Calculated properties

α-quartz silicon dioxide in P3221, pair made of interstitial K and a Sn atom occupying a Si lattice site, charge +1, atom: O with 1 Si at 1.62 Å, 1 Sn at 1.94 Å and 1 K at 2.85 Å, 1.9 Å from the defect by HSE06 ΔSCF on r2SCAN geometries (remark: such values missed their lab check) -> O 1s binding energy shift with respect to the pristine bulk 0.34 eV
a-Si3N4 with 4.3 NH2/nm² and 4.3 NH/nm², C atom (in a molecule with no bond to the surface; bonded to 3 H and Si; one of 3 alike) of intact adsorbed SiMe3(NMe2), coverage 0.86 per nm² by r2SCAN ΔSCF on r2SCAN+rVV10 geometries (remark: its lab check passed, but had no case like this; one small patch, and a learned potential made the glass; the surface is metastable, as it has a lower form) -> C 1s binding energy (referenced to the vacuum level of the adsorbate-free surface, calibrated to one measured line) 288.91 eV
clean Ge(100)-p(2×2) with buckled dimers, N atom (in C6H18HfN3; bonded to 2 C and Hf) of the adsorbed product of the step Hf(NMe2)3* → Hf(NMe2)2* + NMe2* (earlier: Hf(NMe2)4 dissociates at its bond to NMe2), coverage 0.78 per nm² by HSE06 ΔSCF on r2SCAN+rVV10 geometries (remark: its lab check passed, but had no case like this; the product may have lower forms; less sure, as electrons probably drifted into a level that the hole pulls down) -> N 1s binding energy (referenced to the vacuum level of the adsorbate-free surface, calibrated to one measured line) 403.49 eV
hydroxylated monoclinic HfO2(-111), with 2.3 terminal OH and 2.3 bridging OH per nm², reaction O-H* + SiH2(NEt2)2 → O-SiH2(NEt2)* + HNEt2 (first ligand exchange), 1.31 nm² cell by RPBE//r2SCAN+rVV10 (remark: r2SCAN+rVV10 missed its lab check on barriers; a barrierless path may exist; a higher saddle may lie on the way; a lower path may exist; the by-product is still bonded; the reference surface relaxed to a lower form) -> ΔE‡_rev, largest rise from a minimum to a saddle 0.26 eV
amorphous InZnO_x (In/Zn = 1/5), O atom (of those within 4 Å) whose 1s level changes most at an O vacancy holding two H (charge 0) by r²SCAN (remark: such values missed their lab check; a learned potential made the glass) -> site-averaged magnitude of C_Q for ¹⁷O (6 sites) 3.72 MHz, minimum magnitude of the ¹⁷O quadrupolar coupling constant C_Q over 6 sites 2.27 MHz, greatest magnitude of C_Q = e²qQ/h for ¹⁷O among 6 sites 4.73 MHz, spread (1 s.d.) in the absolute value of the nuclear quadrupole coupling constant C_Q of ¹⁷O among 6 sites 1.06 MHz
Ga2O3 in the amorphous state, Ga atom (bonded to 4 O; 2.92 Å from the defect) at interstitial H (charge -1; as H on metal; nearest metals Ga at 1.5 Å, Ga at 2.2 Å, Ga at 2.7 Å, Ga at 2.8 Å and Ga at 2.9 Å) by HSE06 on r2SCAN geometries (remark: such values missed their lab check; a learned potential made the glass; usually not the lowest form at this charge) -> C_Q(⁷¹Ga) 40.0 MHz
reaction cyclo[C(CH)CCCHCH]* → cyclo[CCCCHCH]* + CH* on Al-terminated D023-ZrAl3(110) by r2SCAN+rVV10//rev-vdW-DF2 (remark: the same calculation in rev-vdW-DF2 missed its lab check) -> Ea from the adsorbed reactant 1.75 eV
wurtzite GaN co-doped with Ca (16.7% of cation sites) and Hf (16.7% of cation sites), (0001) film at 0% biaxial strain, one quasi-random Ga32Ca8Hf8N48 cell, lowest unconstrained path found for polarization reversal in 48 formula units by r²SCAN (remark: not checked against measurements) -> polarization switching barrier 77.4 meV per formula unit
gallium(III) nitride, pair made of interstitial N and a Sc atom occupying a Ga lattice site, charge +2, spin 1/2, about Cs symmetry, nucleus: Sc with 6 N at 2.02 to 2.40 Å, part of the defect, 2.36 Å from the atom with the most spin by HSE (remark: transition-metal guests' couplings missed their lab check) -> smallest-magnitude principal value of the ⁴⁵Sc hyperfine tensor -12.6 MHz, eigenvalue of the hyperfine matrix A(⁴⁵Sc) with the middle absolute value -15.7 MHz, scandium-45 principal hyperfine parameter of greatest magnitude -17.7 MHz, core contribution to the ⁴⁵Sc Fermi contact term -2.00 MHz
Au at the Cu(111)‖3C-SiC(111) coincidence interface, SiC being Si-terminated, one solute atom per 0.72 nm², matched at 13:9 surface cells, rotated by 13.9°, SiC strained by -1.4% and -1.4% by RPBE (remark: not checked against measurements; an idealized interface, with no sites tried inside the SiC) -> segregation energy at the most stable site, relative to a substitutional site in bulk Cu (negative = favorable segregation) -0.40 eV
polar orthorhombic (Pca21) HfO2 with Be on 3.12% of the cation sites and compensating vacancies on 1.56% of the O sites, (111) film at 0% biaxial strain, one quasi-random Hf31BeO63 cell, lowest unconstrained path found for polarization reversal in 32 formula units by HSE06 on r2SCAN+rVV10 geometries -> calculated E_gap (at the transition state) 6.00 eV
amorphous Ga-Zn oxide (Ga:Zn = 1:2), O atom (bonded to 1 Ga and 3 Zn; 3.13 Å from the defect) at an O vacancy holding one H (charge -1; as H on metal; the missing O was bonded to 1 Ga and 2 Zn; nearest metals Zn at 1.3 Å, Zn at 2.0 Å, Ga at 2.7 Å, Ga at 3.2 Å and Ga at 3.4 Å) by r²SCAN (remark: such values missed their lab check; a learned potential made the glass; metals trap two of the electrons, and in HSE06 such forms are almost never as stable as charge +1) -> C_Q (e²qQ/h) of ¹⁷O 2.88 MHz, quadrupole asymmetry parameter η 0.55
α-aluminum oxide in R-3c, pair made of interstitial H and a Ga atom occupying an Al lattice site, charge 0, spin 1/2, about C3 symmetry, nucleus: O with 4 Al at 1.87 to 1.99 Å and 1 H at 2.02 Å, 2.02 Å from the atom with the most spin, mean of 3 alike by HSE (remark: this charge is never the stable one) -> isotropic ¹⁷O HFCC -36.4 MHz, anisotropic ¹⁷O hyperfine coupling constant b (A∥ = a + 2b) -9.25 MHz, ¹⁷O CQ 2.20 MHz, η 0.50, integrated spin magnetization in the atom's Voronoi volume 0.050 electrons, PAW-sphere s spin population of the atom 0.004 electrons
zircon-type hafnium orthosilicate, pair made of a Si antisite on the Hf site and a Si antisite on the Hf site, charge +1, spin 1/2, about C1 symmetry, nucleus: O with 1 Si at 1.70 Å and 1 Hf at 2.35 Å, with the most spin by r2SCAN on HSE06 geometries -> ¹⁷O CQ -13.0 MHz, integrated spin magnetization in the atom's Voronoi volume 0.792 electrons
Pca2_1 ZrO2 (011) slab in vacuum (12 cation layers), polar axis c, bare by r2SCAN+rVV10 (remark: not checked against measurements; it may have no barrier to the lower form; only metastable) -> average cation Bader charge in cation layer 1 (counted from the positive polar surface) 2.59 e, average cation Bader charge in cation layer 2 (counted from the positive polar surface) 2.65 e, average cation Bader charge in cation layer 3 (counted from the positive polar surface) 2.66 e, average cation Bader charge in cation layer 4 (counted from the positive polar surface) 2.69 e, average cation Bader charge in cation layer 5 (counted from the positive polar surface) 2.68 e, average cation Bader charge in cation layer 6 (counted from the positive polar surface) 2.68 e
(0001) face of AlN with 0.75 F per topmost Al atom, etch step *AlF2 + *N + HF(g) + H2O(g) → *AlF2-F + *N-H + H2O(g) (HF splitting its H-F bond over AlF2 and N, with H2O as the proton's relay), 1.00 nm² cell by rev-vdW-DF2//r2SCAN+rVV10 (remark: not checked against measurements; a barrierless path may exist; a higher saddle may lie on the way; a lower path may exist; other bonds change too; the polar slab has an unscreened field; the product isn't quite the equation's; the saddle covers only a later part of the step; the saddle covers only part of the step) -> reverse barrier from the adsorbed products 1.03 eV
amorphous GaZnO_x (Ga/Zn = 1/5), O atom (bonded to 3 Zn; 2.82 Å from the defect) at an O vacancy holding one H (charge +1; as H on metal; the missing O was bonded to 1 Ga and 3 Zn; nearest metals Ga at 1.8 Å, Zn at 2.0 Å, Zn at 2.5 Å, Zn at 2.7 Å and Ga at 3.2 Å) by LAK on r2SCAN geometries (remark: such values missed their lab check; a learned potential made the glass) -> C_Q (e²qQ/h) of ¹⁷O 3.41 MHz
bilayer of a-HfO2 on top of a-In2O3, O vacancy with added S (charge +6; 2.2 Å into the amorphous HfO2 from the interface; nearest its centre are S at 0.0 Å, O at 1.5 Å and O at 1.5 Å) in a stack by PBEsol on HSE06 geometries (remark: atoms' shifts narrowly missed their lab check; one small model of the interface; includes a wider rearrangement of the stack) -> initial-state contribution to the defect-induced Hf 4f binding-energy shift ΔEB of an individual atom 3.1 Å from the defect center (algebraically higher of 2 distinct shifts at that distance) 1.06 eV, defect-induced initial-state O 1s binding-energy shift for one atom 3.2 Å from the defect center (lower-valued of 2 site types at that distance) 0.86 eV, initial-state contribution to the defect-induced O 1s binding-energy shift ΔEB of an individual atom 3.2 Å from the defect center (algebraically higher of 2 distinct shifts at that distance) 0.95 eV, defect-induced initial-state Hf 4f core-level shift for one atom 3.3 Å from the defect center 0.58 eV, defect-induced initial-state O 1s binding-energy shift for one atom 3.4 Å from the defect center (lower-valued of 2 site types at that distance) 0.11 eV, initial-state contribution to the defect-induced O 1s binding-energy shift ΔEB of an individual atom 3.4 Å from the defect center (algebraically higher of 2 distinct shifts at that distance) 1.12 eV
a single O adatom on bare GaAs(110) by transition-state theory on HSE06//r2SCAN+rVV10 with r2SCAN+rVV10's prefactor (remark: the same calculation in r2SCAN+rVV10 missed its lab check on barriers; the saddle lies beneath the surface) -> hopping rate per path in the easiest direction at 25 °C 2.8e-26 s⁻¹, hopping rate per path in the easiest direction at 100 °C 1.5e-18 s⁻¹, hopping rate per path in the easiest direction at 250 °C 1e-09 s⁻¹, hopping rate per path in the easiest direction at 400 °C 8e-05 s⁻¹
3C-SiC in F-43m, vanadium (V, which isn't a vacancy) on Si's site, 3C polytype, charge -1, spin 1, about Td symmetry, nucleus: Si with 4 C at 1.89 Å, 5.34 Å from the atom with the most spin, mean of 12 alike by HSE -> integrated spin magnetization in the atom's Voronoi volume 0.001 electrons
ZnO(10-10) (wurtzite, clean surface), surface Zn atom (bonded to 3 O, and to O of the adsorbate; level with the adsorbate-free surface's top heavy atom) beside the adsorbed product of the step AlMe2(OiPr) → AlMe(OiPr)* + Me*, coverage 0.75 per nm² by PBEsol ΔSCF on r2SCAN+rVV10 geometries (remark: its lab check passed, but had no case like this; the product may have lower forms) -> Zn 2p3/2 binding energy shift relative to the substrate peak 0.15 eV
In2O3 in the amorphous state, O atom (bonded to 4 In; 3.85 Å from the defect) at interstitial H (charge +1; as a hydroxyl; nearest metals In at 2.4 Å, In at 2.7 Å, In at 2.8 Å, In at 2.9 Å and In at 3.7 Å) by r²SCAN (remark: not checked against measurements; a learned potential made the glass; without the cell's charged background, about 0.2 eV higher per unit of positive charge; with the core hole its sign may differ) -> initial-state contribution to the O 1s binding energy shift from the average over O atoms in the defect-free film -0.22 eV, initial-state contribution to the O 1s binding energy shift, referenced to the same atom with no defect present 0.11 eV
the reaction HCHO* → CH2* + O* on Ru(0001) precovered with 1.3 dmpd per nm², 1.59 nm² cell, dmpd: 2,4-dimethylpentadienyl by rev-vdW-DF2 (remark: this method missed its lab check on clean surfaces' barriers; the clean surface's cell may differ in width) -> ΔΔE_TS (covered − clean, each vs. gas phase) 0.16 eV
Al(CH3CH(CH2)CH3)F adspecies on (10-11)-oriented, aluminum-terminated Ni2Al3 by rev-vdW-DF2 -> d_min(Al_ads-Al_surf) 2.68 Å, shortest interfacial F–Al bond, adsorbate F to surface Al 1.85 Å, Al–C bond length in the adsorbate 1.99 Å, largest C-C bond length inside the adsorbate 1.54 Å, Al–F bond length in the adsorbate 1.90 Å
TS3 for Al–P cleavage by H3PO4 in the AlP cluster model AlCl2(H2O)-PH2 in aqueous solution, 3 further explicit waters, etchant at 1 mol/L, a path on which the metal first binds the new group; at this point: H transfer by ωB97M-V/SMD//B3LYP-D4 -> Wiberg bond index of the Al–P bond to the leaving group 0.48, partial charge on the central Al from IAO population analysis 1.08 e, IAO charge q(P) of the leaving atom 0.24 e
amorphous phase of In-Ga-Zn-O with 5:1:3 cation stoichiometry, O atom (bonded to 1 In, 1 Ga and 2 Zn at 1.93 to 2.27 Å), defect-free, quenched sample 5 by r²SCAN (remark: such values missed their lab check; a learned potential made the glass) -> C_Q (e²qQ/h) of ¹⁷O 2.18 MHz, quadrupole asymmetry parameter η 0.57
Co_i in amorphous AlN, charge +3, Fermi level at mid-gap, mean over cells' lowest sites by r²SCAN (remark: not checked against measurements; a learned potential made the glass; an electronic state is unsure; charge or spin leaves the guest in some cells) -> solution energy relative to bulk Co 4.16 eV, solution energy (atomic Co reference) -0.47 eV
H loss from adsorbed (CH3)3CNH2 to give (CH3)3CNH* and H* on Mo(110) after preadsorption of 2.3 C5H5 per nm², 1.75 nm² cell by harmonic transition-state theory on r2SCAN+rVV10//rev-vdW-DF2 (remark: the same calculation in rev-vdW-DF2 missed its lab check on clean surfaces' barriers; may be too fast, as any rise to the separated fragments isn't counted) -> log10 k_fwd (s⁻¹) at 200 °C 6.6, log10 k_fwd (s⁻¹) at 300 °C 7.7, log10 k_fwd (s⁻¹) at 400 °C 8.5
Hf0.5Zr0.5O2 (polar orthorhombic, No. 29) doped with Zn and W on 6.25% and 6.25% of the cation sites respectively, stress-free, one quasi-random Hf14Zr14Zn2W2O64 cell, lowest unconstrained path found for polarization reversal in 32 formula units by r2SCAN+rVV10 (remark: not checked against measurements) -> polarization switching barrier 29.2 meV per formula unit
the reaction MoF2* → MoF* + F* on Mo/Si-terminated tetragonal MoSi2(110) by harmonic transition-state theory on RPBE//rev-vdW-DF2 -> log10 k_fwd (s⁻¹) at 200 °C 7.1, log10 k_fwd (s⁻¹) at 300 °C 8.2, log10 k_fwd (s⁻¹) at 400 °C 8.9, base-10 logarithm of the per-site reverse rate constant in s⁻¹ at 300 °C and unit coverages 8.4
CdTe (F-43m) with P on 6.25% of the Te sites (9.0×10²⁰ cm⁻³), periodic array of neutral dopants, at the undoped r2SCAN+rVV10 lattice, no spin-orbit coupling by LAK on r2SCAN geometries (remark: not checked against measurements) -> band velocity renormalization v/v_undoped at the Fermi surface (corrected for Brillouin-zone folding) 0.98, unfolded spectral weight at the Fermi wave vector kF 90 %, site-projected band weight on P (Fermi surface) 8.5 %, percentage contribution of the replaced atom to the undoped band at the Fermi level 5.2 %
Ni on Si's site near the interface of pseudomorphic Si0.75Ge0.25 on Si(001), 1.9 Å into the Si from interface 1, at a site bonded to 4 Si by HSE (remark: one site in one model) -> Et − Ev (-1/-2), Si 1.02 eV, trap depth below the Si conduction band, -1/-2 transition 0.11 eV